[LDA] Li2 Nb1 O6 Ta1 (C2): average electron effective mass = 1.67 m_0